An O vacancy holding one H (charge 0; as H on metal; the missing O was bonded to 2 Ga and 1 Zn; nearest metals Ga at 1.7 Å, Ga at 1.8 Å, Zn at 2.0 Å, Zn at 3.8 Å and In at 3.8 Å) in non-crystalline InGaZnO4 was studied in HSE06 hybrid DFT (remark: not checked against measurements; a learned potential made the glass; it may ionize in a larger cell), where its energy of charge state q minus the mean energy of states q−1 and q+1 (q is never stable when positive) equals 0.91 eV.